GaGeSe3 in P-31m was studied in r²SCAN+rVV10, where its E_f equals -0.42 eV per atom. Within r²SCAN, Hg2CdSe3 in Cc, No. 9 is found to have a volume per atom of 29.3 Å³/atom.